{"compound": "WSeTe", "space_group": "P-6m2", "method": "GW (G0W0 from PBE)", "computed band gap E_g [eV]": 1.0}